{"compound": "m-hafnium dioxide", "system": "lutetium atom occupying a hafnium lattice site complexed with a titanium atom occupying a hafnium lattice site, charge 0, spin 1/2, about C1 symmetry, nucleus: Hf with 7 O at 2.04 to 2.27 Å, 2.27 Å from the atom with the most spin", "method": "DD-PBE0 on HSE06 geometries", "atomic spin population (Voronoi partitioning) [electrons]": -0.010}
{"compound": "3C-carborundum", "space_group": "F-43m", "system": "iron atom occupying a silicon lattice site, 3C polytype, charge -1, spin 5/2, about Td symmetry, nucleus: Si with 4 C at 1.85 to 1.89 Å, 3.08 Å from the atom with the most spin, mean of 12 alike", "method": "r2SCAN on HSE06 geometries", "atomic spin population (Voronoi partitioning) [electrons]": 0.023}